Simulation summary

With DFT (LDA), we obtain for rhombohedral TaInO₂ (R3̄m, #166) (pressure: 15 GPa) a density of states within about 0.2 eV of the Fermi energy of 0.294 states/eV per atom.

With DFT (LDA), we obtain for rhombohedral PbSi₄C₄Sn (R3m, #160) (remark: doubtful) a density of states within about 0.2 eV of the Fermi energy of 0.153 states/eV per atom.